Calculated properties

Compound; Symmetry; Method; Remark; Formation energy [eV atom⁻¹]
TaNi5; C2/m, no. 12; OFR2; doubtful: it includes the strain energy of another functional's geometry; -0.23
ordered Sn0.5Si2.5N4; F-43m, no. 216; HSE06; -; -0.75
MnFe5Ni4; P4/mmm; PBEsol; -; 0.00
Hf5In; P-62m; MACE-MPA-0 (machine-learned potential); -; -0.06